Computed values

Task: estimate the HSE06 result for TaW2B4 (Immm) (remark: doubtful: it includes the strain energy of another functional's geometry).
Answer: ΔE_f -0.53 eV/atom

Q: What does r2SCAN+D3(BJ) give for a sheet of HfS2 (hafnium disulfide) (R-3m) (2-layer)?
A: The electron affinity is 5.18 eV.

Task: estimate the PBEsol result for BaPdTe (I41md) (remark: without LO-TO splitting).
Answer: highest phonon wavenumber at q = 0 (without LO–TO splitting) 168 cm⁻¹

Task: estimate the SG4 result for substitutional mercury on the gallium site (HgGa) in LaRh3Ga2 (P6/mmm) (Hg doping level: 16.7%).
Answer: density of states within about 0.4 eV of the Fermi energy 0.546 states/eV per atom

Q: What does SevenNet-l3i5 (machine-learned potential) give for Au4Bi4O4SeS3 (Imm2)?
A: The ΔE_f is -0.62 eV/atom.

Task: estimate the r2SCAN result for Sb substituting for Se in Cd4AsSe2I (I-42m) (1 in 8).
Answer: substitutional energy 2.20 eV

Task: estimate the LDA result for a neutral chlorine-site vacancy (VCl) in SrTlSCl (R3m) (28-atom supercell) (remark: doubtful: the moment doesn't fit the electron count, so bands are partly filled on this k-mesh).
Answer: net spin magnetization integrated over the cell 0.750 μB and largest atomic spin magnetic moment 0.015 μB

Task: estimate the v2-sregTM result for the (1 0 0) surface plane of V2HfMoO8 (Cmm2) (9.8 Å thick film).
Answer: magnetization M 0.17 μB/atom

Task: estimate the HSE06 result for W substituting for Co in Mn2CoAl (F-43m) (1 in 8) (remark: doubtful: the moment doesn't fit the electron count, so bands are partly filled on this k-mesh).
Answer: theoretical energy gap between occupied and unoccupied states 0.000 eV, net spin magnetization integrated over the cell 61.75 μB and largest atomic spin magnetic moment 3.772 μB

Task: estimate the PBEsol result for a (11-20) film of CuIrS2 (thickness: approx. 14 Å, indexing: ordered cell).
Answer: lattice constant a 6.185 Å, unit-cell edge length b 6.859 Å, average nearest-neighbor distance ⟨d_NN⟩ 2.178 Å and distance between the outermost atomic planes 12.31 Å

Q: What does r2SCAN+D3(BJ) give for ordered HgSe0.25S0.75 (Pm)?
A: The average distance d_avg from S to the 2 nearest atoms is 2.383 Å and the average distance d_avg from Se to the 2 nearest atoms is 2.487 Å.

Q: What does HISS give for β2-Na2ThF6?
A: The theoretical band gap E_g is 10.23 eV.

Task: estimate the PBEsol result for the (11-20) surface plane of InAuSb2 (P3m1) (8.6 Å thick film).
Answer: density of states within about 0.2 eV of the Fermi energy 0.125 states/eV per atom

Q: What does HSE06 give for Ag5SF4 (I4/m) (remark: doubtful: it includes the strain energy of another functional's geometry)?
A: The ΔE_f is -0.83 eV/atom.

Q: What does OFR2 give for a neutral sulfur self-interstitial (S_i) in MnS2 (manganese disulfide) (Pm) (24-atom supercell)?
A: The density of states within about 0.4 eV of the Fermi energy is 0.240 states/eV per atom, the net spin magnetization integrated over the cell is 0.000 μB and the largest atomic spin magnetic moment is 2.724 μB.

Q: What does r2SCAN give for a (10-11) film of FeSn (iron monostannide) (~8 Å thick, outermost Sn replaced by Ge)?
A: The magnetization M is 1.29 μB/atom.

Q: What does HSE06 give for substitutional indium on the gallium site (InGa) in Mg2Ir5GaB2 (P4/mbm) (1 in every 4 substituted) (remark: doubtful: it includes the strain energy of another functional's geometry)?
A: The substitutional energy is 1.53 eV.

Q: What does BEEF-vdW give for the (1 1 0) surface plane of Heusler NbCo2Ga (6.2 Å thick film)?
A: The theoretical band gap E_g is 0.00 eV.

Q: What does r2SCAN give for substitutional scandium on the titanium site (ScTi) in orthorhombic calcium titanate (Pnma) (1 in every 8 substituted)?
A: The lattice constant a is 5.489 Å, the unit-cell edge length b is 7.673 Å, the length of lattice vector c is 5.382 Å, the mean distance between the dopant and its 6 nearest neighbours is 2.064 Å and the volume change per atom is 1.723 %.

Q: What does r2SCAN give for the (010) surface of CrZrTaC3 (Imm2) (6.7 Å film)?
A: The specific surface energy is 1.64 J/m^2.

Task: estimate the HSEsol result for Co substituting for Cu in Cu2GeTe3 (Cm) (1 in 10).
Answer: net spin magnetization integrated over the cell 1.998 μB and largest atomic spin magnetic moment 2.013 μB

Task: estimate the LDA result for substitutional germanium on the aluminum site (GeAl) (site 1 of 3) in InAl5 (P4/mmm) (1 in every 20 substituted) (remark: doubtful: it includes the strain energy of another functional's geometry).
Answer: substitutional energy 0.20 eV

Q: What does HSE06 give for the (1 0 0) surface plane of ordered Ba0.5Sr0.5RuO3 (I-42m) (5.6 Å thick film)?
A: The largest atomic spin magnetic moment is 1.158 μB.

Task: estimate the HSEsol result for the (10-10) surface plane of SrMg2Au4Al (R-3m) (5.2 Å thick film).
Answer: theoretical band gap E_g 0.00 eV

Task: estimate the HSE06 result for Sn substituting for As in Cu3AsS4 (P-43m) (1 in 4).
Answer: density of states within about 0.4 eV of the Fermi energy 0.231 states/eV per atom

Task: estimate the HSE06 result for Mg7ReP4N12 (P1) (middle pair).
Answer: theoretical largest eigenvalue gap in the neighborhood of the Fermi level 2.052 eV and theoretical energy gap between occupied and unoccupied states 2.052 eV

Q: What does r2SCAN give for a neutral silver-on-platinum antisite (AgPt) (next to 3 Ag and 9 Pt) in Pt3Ag (C2/m) (36-atom supercell)?
A: The density of states within about 0.4 eV of the Fermi energy is 0.970 states/eV per atom.

Task: estimate the v2-sregTM result for a (001) film of LaCuIn2 (~11 Å thick, indexed on the ordered crystal's axes, outermost In replaced by Cd).
Answer: density of states within about 0.2 eV of the Fermi energy 0.697 states/eV per atom

Q: What does r2SCAN give for substitutional indium on the silicon site (InSi) in Rh2CuSi (P4/mmm) (1 in every 8 substituted)?
A: The substitutional energy is 2.00 eV.

Task: estimate the PET-OMat-S (machine-learned potential) result for FeCo2Pt (P4/mmm).
Answer: ΔE_f -0.10 eV/atom

Q: What does vdW-DF-cx give for substitutional nickel on the copper site (NiCu) in La4CuZn (P4/mmm) (1 in every 4 substituted)?
A: The density of states within about 0.4 eV of the Fermi energy is 1.335 states/eV per atom.

Q: What does PBEsol give for a neutral hafnium-site vacancy (VHf) (site 7 of 7) in Hf7TaC6N2 (Cm) (48 atoms per supercell, pure elements as reference)?
A: The defect formation energy is 7.61 eV.